monoclinic Hg5Zn3Se4Te4 in #8
functional: AM05
volume per atom: 30.0 A^3/atom

orthorhombic Li4CaP2 in #65
functional: PET-MAD-S 1.6 (machine-learned potential)
ΔHf: -0.70 eV atom⁻¹

tetragonal Sc5P4S in #139
functional: PET-OMat-S (machine-learned potential)
Hill shear modulus: 60.52 GPa
Hill-averaged Young's modulus: 149.4 GPa
stiffness matrix element C11: 169.3 GPa
stiffness matrix element C12: 79.54 GPa
stiffness matrix element C13: 32.25 GPa
stiffness matrix element C33: 217.2 GPa

orthorhombic GaCuMg2Se4 in #39
functional: r2SCAN
volume per atom: 24.0 A^3/atom

trigonal ZrHfSe2Te2 in #164, +0.5% biaxial strain in the (0001) plane
functional: r2SCAN+D3(BJ)
lattice constant a: 3.891 Å
lattice parameter c: 25.89 Å
calculated density: 6.679 g/cm3
average nearest-neighbor distance: 2.751 Å
distance from tellurium to the closest atom in its first coordination shell: 2.886 Å
maximum distance from Te to its first-shell neighbors: 2.912 Å

MnRh2Pt6 in C2/m
functional: HISS
remark: not the ground state
near-Fermi-level density of states (DOS, window half-width ≈ 0.2 eV): 0.481 states/eV per atom
degree of spin polarisation around EF: -22.98 %
largest atomic spin magnetic moment: 4.296 μ_B

monoclinic SrGe2I6 in #12
functional: r2SCAN+rVV10
electron effective mass m*: 0.47 m_e

Fe2Ga2Te5 in P-3m1
functional: PBEsol+DMFT
remark: not the ground state
largest long-lived d-shell local moment in the paramagnetic state: 3.835 μ_B
largest unscreened (instantaneous) d-shell local moment: 3.879 μ_B